DFT results

Fe2Ru3Ga in P-3m1, transition: Néel by r2SCAN linear response => mean-field Néel temperature T_N from linear-response theory 623 K